First-principles data

Compound & Space group & Case & Theory & Remark & Mean electron mass [m_e] \\
\hline
C10H4Cl2N4Se4 & P21/c & on the lattice of C10H4Cl2N4S4 & vdW-DF2 & - & 0.80 \\
C18H10Cl2 & P-1 & 4 GPa & r2SCAN+D3(BJ) & doubtful: two programs disagree under rVV10 & 4.16 \\
SnSe (tin selenide) & P2_1/m & -2% [100] uniaxial strain & hybrid DFT (HSE06) & - & 0.21 \\
Sn3GeO8 & Pmmm & (010) plane strained biaxially by +1% & DFT (PBEsol) & - & 0.16 \\
Na2ZnTiTe4 & I-4 & - & DFT (r2SCAN) & - & 0.69 \\
Sc2CF2 & R-3m & strained +0.75% in shear between [11-20] and [0001] & rev-vdW-DF2 & doubtful: the result may have an error that comes from the set-up or the analysis & 0.66 \\
C7H4BrNS & P2_1 & 1.5 GPa & r2SCAN+D3(BJ) & - & 1.81 \\
Sc2MgGeO5 & P3m1 & - & rev-vdW-DF2 & - & 1.39 \\
AlSn2NbO6 & Amm2 & - & mBJ & doubtful & 0.85 \\
C2H6Mg & P2_1/c & - & r2SCAN+D3(BJ) & - & 0.47 \\
SO3 & P-421c & at 1 GPa & N12 & - & 0.90 \\
La2GeCl2 & R-3m & +2.4% biaxial strain in the (0001) plane, other dimensions held & HSE06+D3 & - & 0.46 \\